Simulation summary

Within DFT-PBEsol, F diffusion in bulk fcc Rh (remark: the same calculation in r2SCAN missed its lab check) is found to have an energy of substitutional F relative to the lowest-energy F configuration there of 0.00 eV, a relative energy of the substitutional F–vacancy pair on Rh sites, referenced to the most stable F state there of 0.96 eV and an energy difference between interstitial F and the most stable state of F there of 1.62 eV.

niobium trialuminide [I4/mmm] (D0₂₂-type, [010] shear on (001), only the resolved shear stress nonzero) was studied in RPBE (remark: not checked against measurements; in r2SCAN an instability sets in before the peak), where its shear strain (engineering) at peak stress equals 31.5 %.

An O atom (neighbours Zn at 1.88 Å (which has 3 O), Ga at 1.94 Å (4 O), Zn at 2.13 Å (5 O), Zn at 2.15 Å (4 O); 2.12 Å from the defect) at an O vacancy (charge +2; the missing O was bonded to 4 Zn; nearest metals Zn at 1.9 Å, Zn at 2.0 Å, Zn at 2.3 Å, Zn at 2.4 Å and Ga at 2.9 Å) in a-GaZnO (Ga:Zn = 1:5) (broadening of 1 eV, energy axis shifted so the ZnO peak matches experiment) was studied in r2SCAN with half a core hole (remark: such values missed their lab check; a learned potential made the glass), where its photon energy at which the O K-edge absorption cross section first reaches 0.25 Mb equals 531.94 eV, its O K-edge XAS centroid (528–548 eV) equals 538.70 eV, its O K-edge XAS peak position (1st of 2 peaks) equals 537.0 eV and its photon energy of O K-edge absorption peak 2 of 2 equals 542.1 eV.

Within DFT (r2SCAN), an O vacancy holding one H (charge 0; as H on metal; the missing O was bonded to 1 In and 3 Zn; nearest metals Zn at 1.8 Å, Zn at 1.9 Å, In at 2.1 Å, Zn at 2.3 Å and Zn at 3.4 Å) in low-density amorphous InGaZnO4 (4.75 g/cm³) (remark: not checked against measurements; a learned potential made the glass; this form is never the stable one in HSE06) is found to have an overall ESR hyperfine broadening from In, Ga and H nuclei (standard deviation σ) of 13.7 mT, an rms width of the whole ESR spectrum from In, Ga and H hyperfine coupling with the dominant nucleus omitted of 10.0 mT and a spin-density participation ratio normalised to a cell of about 170 atoms of 0.047.